Within PBEsol, Gd-doped rutile TiO₂ with 2 Gd replacing Ti and 1 O vacancy per 8 formula units (stress-free orthorhombic cell (Imm2), most stable ordering examined, axes of the rutile prototype with a ≤ b) (remark: not checked against measurements; its symmetry isn't settled; undoped rutile TiO2 comes out much too soft; includes local shifts around the defects) is found to have an average Ti polar off-centering along a of 0.086 Å, an average polar displacement of Ti along b of 0.086 Å, an average c-axis polar displacement of titanium atoms of 0.000 Å and an ionic polarisation using formal charges of 9.7 μC cm⁻².